First-principles data

Q: What does harmonic transition-state theory on RPBE//rev-vdW-DF2 give for the reaction CH2CH2I* → CH2CHI* + H* on Mo(110) (remark: the path may rise further; only an estimate, as no saddle converged; a reactant or product has no intact minimum)?
A: The log10(k_f/s⁻¹) at 200 °C is 10.4, the log10(k_f/s⁻¹) at 300 °C is 10.8 and the log10(k_f/s⁻¹) at 400 °C is 11.0.

Task: estimate the r2SCAN+rVV10 result for the reaction SiH2Cl2(g) → SiHCl2* + H* (dissociative adsorption) at the two atoms of one dimer (bare Si and bare Si) on clean Si(001)-(2×1) with one subsurface Ga atom just below the reaction site (2.36 nm² simulation cell) (remark: not checked against measurements).
Answer: adsorption energy before reaction (negative if bound) -0.36 eV and ΔE_rxn from the separated reactants to the product -2.45 eV